Simulation summary

monoclinic MoSe₃SnTe [Pm, No. 6], free-standing 2D crystal, 2 layers / rev-vdW-DF2 / calculated energy band gap 0.00 eV
monoclinic Cs₂F₇Pa [C2/c, No. 15], (001)-oriented surface, 3.5 Å film / HSE06 / calculated energy band gap 6.75 eV